Simulation summary

Q: What does PET-OMat-S (machine-learned potential) give for a neutral hydrogen interstitial in Ga₃AlAs₂Sb₂ (space group #1) (32 atoms per supercell, pure elements as reference)?
A: The formation energy E_f is 0.90 eV.

Q: What does SevenNet-l3i5 (machine-learned potential) give for RhPt₂B (space group #59)?
A: The V/N is 13.6 Å^3/atom.

Q: What does r2SCAN+rVV10 give for a substitutional zinc impurity at the iron site in FeIr₄ (space group #12) (1 out of 6) (remark: doubtful: it includes the strain energy of another functional's geometry)?
A: The substitution energy E_sub is 0.10 eV.

Task: estimate the r2SCAN+SOC result for the (110) MgHfCuZn surface (space group #216) (film 4.5 angstroms in thickness).
Answer: WF 3.95 eV

Task: estimate the r2SCAN meta-GGA result for the (010) TlNi₃O₆ surface (space group #12) (film 8.4 angstroms in thickness).
Answer: E_vac − E_VBM 5.77 eV

Q: What does r2SCAN+D3(BJ) give for Ta2WS5Se (space group Cm)?
A: The lattice parameter a is 5.712 Å, the b lattice parameter is 9.875 Å and the c lattice constant is 6.431 Å.

Task: estimate the HSE06+D3(BJ) result for a neutral Zr vacancy (next to 3 Se and 3 Te) in HfZr2Se3Te3 (space group P3m1) (36-atom cell, from the pure elements) (remark: doubtful: it includes the strain energy of another functional's geometry).
Answer: formation energy E_f 5.67 eV

Q: What does rMS-RPBEl give for PdPtGe (space group I-4m2)?
A: The computed band gap is 0.00 eV.

Task: estimate the DFT-LDA result for Bi substituting for As in Sc4AsSb3 (space group Cmmm) (1 in 4) (remark: doubtful: it includes the strain energy of another functional's geometry).
Answer: substitution energy E_sub 1.20 eV

Task: estimate the BEEF-vdW result for TiMnPd₆Zn₈ (space group #139) (remark: doubtful).
Answer: V/N 14.9 Å^3/atom

Q: What does DFT-LDA give for CaPS₃ (space group #12)?
A: The lowest zone-centre optic mode frequency (negative when imaginary) is -53.53 cm⁻¹.

Q: What does HSE12+SOC give for the (010) surface of In3Al2NP4 (space group Cm) (7.8 Å film) (remark: doubtful: it includes the strain energy of another functional's geometry)?
A: The specific surface energy is 0.80 J/m^2.

Q: What does DFT (PBEsol) give for the (10-10) α-UO₃ surface (space group #164) (film 9.8 angstroms in thickness)?
A: The specific surface energy is 0.68 J/m^2.

Q: What does r2SCAN+rVV10 give for Ba₂CuAg₃O₄ (space group #12) (remark: doubtful: it includes the strain energy of another functional's geometry)?
A: The E_form is -1.40 eV/atom.

Task: estimate the DFT (PBEsol) result for a (100) film of BeTl2SiTe4 (about 8 Å thick (on the ordered crystal's own axes), with Se for the outermost Te).
Answer: EA 5.02 eV

Task: estimate the r2SCAN meta-GGA result for the (101) NaAlPo₂ surface (space group #140) (film 8.0 angstroms in thickness).
Answer: specific surface energy 0.37 J/m^2